Computed values

At the PBE0@PBE level, a 2D sheet of PtHfS$_{2}$Se$_{2}$ (space group Pm, #6) (1 monolayer) (remark: doubtful) shows an electron affinity of 4.33 eV.
At the GGA-PBEsol level, an As dopant on a Si site (AsSi) (next to 4 Co) in NiCo$_{2}$Si$_{6}$ (space group P-3m1, #164) (16.7% As substitution) shows a density of states within about 0.4 eV of the Fermi level of 0.214 states/eV per atom.
According to DFT-LDA, CdZnMg$_{5}$Se$_{7}$ (space group Imm2, #44) has an energy of mixing from Mg5Zn2Se7 and Mg5Cd2Se7 in the Immm structure of -0.242 meV/atom.
At the GGA-PBE level, a Cd dopant on an Al site (CdAl) (4-fold site) in Al$_{6}$TiPt$_{2}$ (space group C2/m, #12) (1 in every 24 substituted) shows a substitution energy of 1.36 eV.
At the HSE level, the (11-20) AlB$_{3}$N$_{4}$ surface (space group P3m1, #156) (6.8 Å slab) shows a computed band gap of 3.41 eV.
According to PET-OMat-S (machine-learned potential), HgPdRbCsI$_{6}$ (space group I-4m2, #119) (remark: doubtful: the cell and its end members may not have kept one structure) has an energy of mixing from Cs2PdHgI6 and Rb2PdHgI6 in the I4/mmm structure of 0.283 meV/atom.
According to RPBE, HfWTe8 (space group P422) has a formation energy of -0.18 eV/atom.
At the WC level, the (110) InSc$_{4}$N$_{5}$ surface (space group I4/mmm, #139) (4.5 Å slab) shows an electron affinity of 2.43 eV.
At the GGA-PBEsol level, the (110) MoWTa surface (space group I4mm, #107) (6.7 Å slab) shows a surface energy of 3.36 J/m2.
According to DFT-LDA, the (110) face of rutile (titanium dioxide) (13.0 Å slab) has an electron affinity of 5.69 eV. In experiments on TiO2 (rutile, P42/mnm), the electron affinity is 4 eV (single crystal, derived from Au barrier height, assuming effective mass 9 m0, Au Schottky barrier).
According to r²SCAN+SOC, the (0001) surface of Cu3Sn (space group P63/mmc) (8.4 Å film) (remark: doubtful: the k-mesh, or the interpolation on it, may be too coarse) has a work function of 4.58 eV.
According to RPBE, the (100) indium bismuthide surface (space group P4/nmm, #129) (12.2 Å slab) has a surface energy of 0.33 J/m2.